DFT results

According to GGA-PBEsol, substitutional thallium on the aluminum site in delafossite copper aluminum oxide (space group R-3m, #166) (1 in 16) has a substitutional energy of 7.78 eV. At the r²SCAN level, substitutional gallium on the tin site in ordered Pb4SnS2.5Se2.5 (space group P-1, #2) (1 in 4) (remark: doubtful) shows a substitutional energy of 0.60 eV. At the PET-OMat-S (machine-learned potential) level, Cu substituting for Zn in CaZnSi (space group P63/mmc) (1 in 8) shows a substitutional energy of 0.13 eV. According to r2SCAN+SOC, substitutional scandium on the tantalum site in TaW (space group P4/nmm, #129) (1 in 16) (remark: doubtful: it includes the strain energy of another functional's geometry) has a substitutional energy of 1.26 eV. According to HSE06, Ru substituting for Sn in CaSnO3 (space group R-3) (1 in 8) has a substitutional energy of 2.24 eV. According to HSE06, substitutional bromine on the selenium site (site 1 of 2) in ordered PbS0.625Se0.375 (space group P2/m, #10) (1 in 6) (remark: doubtful: it includes the strain energy of another functional's geometry) has a substitutional energy of 0.35 eV. At the WC level, As substituting for Se (next to 6 Pb) in Pb3Sn2S3Se2 (space group Cm) (1 in 6) (remark: doubtful: it includes the strain energy of another functional's geometry) shows a substitutional energy of 1.94 eV. At the MS0 level, substitutional tantalum on the hafnium site (8-fold site) in Hf5In3 (space group P63/mcm, #193) (1 in 20) (remark: doubtful: it includes the strain energy of another functional's geometry) shows a substitutional energy of 0.41 eV. According to r²SCAN, Al substituting for Ge (site 5 of 5) in Ge5Si (space group P-1) (1 in 20) has a substitutional energy of 0.40 eV. At the GGA-PBEsol level, substitutional sulfur on the phosphorus site (site 4 of 4) in B3P2Sb (space group P3m1, #156) (1 in 16) shows a substitutional energy of 1.50 eV. At the MACE-MPA-0 (machine-learned potential) level, substitutional antimony on the tellurium site in a sheet of tungsten ditelluride (1 in 24) shows a substitutional energy of 0.39 eV. At the HSE06 level, substitutional arsenic on the germanium site in LaAuGe (space group P-6m2, #187) (1 in 12) shows a substitutional energy of -0.83 eV.